DFT results

Pu2Co (space group P-62m), under biaxial strain of +2.4% in the (0001) plane by PBEsol => DOS near EF (about ±0.2 eV) 3.556 states/eV per atom, electron spin polarization in an energy window around EF 70.38 %, largest on-site spin moment 4.811 Bohr magnetons, E_strained − E_unstrained 3.026 meV per atom, mean biaxial stress (tension positive) 0.634 GPa
ZrRh4Ga3 (space group R-3m), +2% biaxial strain in the (0001) plane by WC => DOS near EF (about ±0.2 eV) 0.616 states/eV per atom
CaZnSi (space group P-6m2) by LDA => DOS near EF (about ±0.2 eV) 0.429 states/eV per atom, average Fermi velocity 4.886 10⁵ m/s, Voigt–Reuss–Hill shear modulus 42.76 GPa, Young's modulus E in the Hill approximation 104.4 GPa, elastic stiffness coefficient c11 159.8 GPa, elastic stiffness coefficient c12 42.35 GPa
TiPtSi2 (space group Pmmm) by AM05 => DOS near EF (about ±0.2 eV) 0.539 states/eV per atom, average Fermi velocity 4.459 10⁵ m/s